formula & case & theory & remark & result \\
\hline
InAlP$_{2}$:Mg (P-4m2, [Mg] = 3.4×10²⁰ cm⁻³, 3.12% of In sites) & ordered alloy, neutral dopants in a periodic supercell, undoped r2SCAN lattice parameters, without SOC & TASK on r2SCAN geometries & not checked against measurements & Fermi level below the valence band edge (undoped host with as many holes in jellium) 0.155 eV \\
InAlP$_{2}$:Cd (P-4m2, [Cd] = 3.4×10²⁰ cm⁻³, 3.12% of In sites) & ordered alloy, neutral dopants in a periodic supercell, undoped r2SCAN lattice parameters, without SOC & DFT-r2SCAN & not checked against measurements & Fermi level below the valence band edge (undoped host with as many holes in jellium) 0.151 eV \\
Zn-doped AlSb (F-43m, 6.25% of Al sites substituted, 1.1×10²¹ cm⁻³) & ordered neutral dopants, r2SCAN+rVV10 lattice parameters of the pristine host, spin-orbit coupling neglected & HSE06 on r2SCAN geometries & not checked against measurements & Fermi level below the valence band edge (undoped host with as many holes in jellium) 0.280 eV \\
F-43m AlSb host with cadmium incorporated at 3.12% of the aluminum lattice positions (5.4×10²⁰ cm⁻³) & ordered neutral dopants, r2SCAN+rVV10 lattice parameters of the pristine host, spin-orbit coupling neglected & HSE06 on r2SCAN geometries & not checked against measurements & Fermi level below the valence band edge 0.164 eV; Fermi level below the conduction band edge 1.827 eV \\